Simulation summary

Within HSE06-D3(BJ)//r2SCAN+rVV10, RuO4 adsorbed on a full inhibitor layer of benzotriazole (bound by benzotriazole + OH* → C6H4N3* + H2O; 2.1 per nm²), less one molecule per cell, on amorphous SiO2 with 4.1 OH/nm² (1.45 nm² supercell) (remark: not checked against measurements; one patch of a glass that a learned potential made; the reference layer relaxed to a lower form; the slab has a lower form) is found to have a non-dissociative adsorption energy (negative if bound) of -0.54 eV.

Butyltrihydroxysilane adsorbed on amorphous Si3N4 with surface densities of 4.3 NH2 and 4.3 NH per nm² (1.16 nm² supercell) was studied in rev-vdW-DF2//r2SCAN+rVV10 (remark: not checked against measurements; one patch of a glass that a learned potential made; the slab has a lower form), where its non-dissociative adsorption energy (negative if bound) equals -1.32 eV.